Calculated properties

1. gas-phase protolysis of the aluminum complex Al(CH3CH(CH3)O)(CH3)Cl by HCl to give Al(CH3CH(CH3)O)Cl2 + CH4: PBE0-D3(BJ)//ωB97X-D3(BJ) ΔH of reaction at 298 K -141.4 kJ mol⁻¹
2. gas-phase formation of Si(OCH3)(OH)3 and CH3OH from Si(OCH3)2(OH)2 and H2O by protonolysis: CCSD(T)//ωB97X-D3(BJ) ΔH of reaction at 298 K 4.1 kJ mol⁻¹
3. the gas-phase oxidative addition Mo(CH2CHCHCH2)2 + SiH2Cl2 → MoH(CH2CHCHCH2)2(SiHCl2): PW6B95-D3(BJ)//ωB97X-D3(BJ) (remark: the same calculation in ωB97M-V missed its lab check on transition metals' reaction enthalpies; the bond is only partly broken in the product) ΔH of reaction at 298 K -193.5 kJ mol⁻¹
4. the gas-phase ligand exchange IrF6 + Al(N(CH3)2)3 → Ir(N(CH3)2)F5 + Al(N(CH3)2)2F: r²SCAN-D4//ωB97X-D3(BJ) (remark: not checked against measurements; spin-contaminated; strong spin-orbit coupling is left out) ΔH of reaction at 298 K -251.7 kJ mol⁻¹
5. protonolysis reaction RhCl3 + CH3CH(CH3)OH → Rh(CH3CH(CH3)O)Cl2 + HCl in the gas phase: PBE0-D3(BJ)//ωB97X-D3(BJ) (remark: the same calculation in ωB97M-V missed its lab check on transition metals' reaction enthalpies; a ground state's spin is unsure) ΔH of reaction at 298 K 4.3 kJ mol⁻¹
6. gas-phase oxidative addition Mo(EtCp)2 + NH3 → MoH(EtCp)2(NH2): ωB97M-V//ωB97X-D3(BJ) (remark: this method missed its lab check on transition metals' reaction enthalpies) ΔH of reaction at 298 K -39.1 kJ mol⁻¹, Gibbs free energy change for the reaction at 100 °C and 1 bar 27.7 kJ mol⁻¹, Gibbs free energy change for the reaction at 200 °C and 1 bar 45.3 kJ mol⁻¹, Gibbs free energy change for the reaction at 300 °C and 1 bar 62.7 kJ mol⁻¹, Gibbs free energy change for the reaction at 400 °C and 1 bar 79.8 kJ mol⁻¹
7. gas-phase oxidative addition TaHCp2 + NH3 → TaH2(NH2)Cp2: PW6B95-D3(BJ)//ωB97X-D3(BJ) (remark: the same calculation in ωB97M-V missed its lab check on transition metals' reaction enthalpies; strong spin-orbit coupling is left out) ΔH of reaction at 298 K -94.6 kJ mol⁻¹
8. gas-phase formation of Rh(CH3CH2O)Cl2 and HCl from RhCl3 and CH3CH2OH by protonolysis: PW6B95-D3(BJ)//ωB97X-D3(BJ) (remark: the same calculation in ωB97M-V missed its lab check on transition metals' reaction enthalpies; a ground state's spin is unsure) ΔH of reaction at 298 K 11.5 kJ mol⁻¹
9. gas-phase reaction Pt(CH3)2(cod) + SiH2Cl2 → Pt(SiHCl2)(CH3)(cod) + CH4, cod: 1,5-cyclooctadiene: r²SCAN-D4//ωB97X-D3(BJ) (remark: not checked against measurements) ΔH of reaction at 298 K -123.5 kJ mol⁻¹
10. gas-phase formation of InI3 and HF from InFI2 and HI by protonolysis: ωB97M-V//ωB97X-D3(BJ) ΔH of reaction at 298 K -77.0 kJ mol⁻¹, Gibbs free energy change for the reaction at 100 °C and 1 bar -69.4 kJ mol⁻¹, Gibbs free energy change for the reaction at 200 °C and 1 bar -67.0 kJ mol⁻¹, Gibbs free energy change for the reaction at 300 °C and 1 bar -64.6 kJ mol⁻¹, Gibbs free energy change for the reaction at 400 °C and 1 bar -62.1 kJ mol⁻¹
11. gas-phase reaction Hf(CH3O)(MeCp)2(CH3) + cyclo[OSiH2OSiH2OSiH2] → Hf(OSiH2OSiH2OSiH2OCH3)(MeCp)2(CH3), second reactant: a molecular model of a siloxane ring of three Si; surface modeled: silica: ωB97M-V//ωB97X-D3(BJ) (remark: not checked against measurements) ΔH of reaction at 298 K -60.9 kJ mol⁻¹, Gibbs free energy change for the reaction at 100 °C and 1 bar 3.1 kJ mol⁻¹, Gibbs free energy change for the reaction at 200 °C and 1 bar 21.7 kJ mol⁻¹, Gibbs free energy change for the reaction at 300 °C and 1 bar 40.3 kJ mol⁻¹, Gibbs free energy change for the reaction at 400 °C and 1 bar 59.0 kJ mol⁻¹
12. gas-phase formation of Pt(OH)2(CO)2 and HCl from Pt(OH)Cl(CO)2 and H2O by protonolysis: PW6B95-D3(BJ)//ωB97X-D3(BJ) (remark: the same calculation in ωB97M-V missed its lab check on transition metals' reaction enthalpies) ΔH of reaction at 298 K 88.1 kJ mol⁻¹